We ran r2SCAN+U on MgMnSi2O6 [P21/c] (element: Mg) and found that its average binding energy per Mg atom is 6.03 eV, its average potential vs. Mg metal for complete Mg removal is 3.02 V, its volume change upon magnesium uptake relative to the magnesium-free structure is 10.7 %, its decomposition energy after full magnesium extraction (negative if stable) is 91 meV per atom and its E_hull after complete Mg extraction is 91 meV per atom.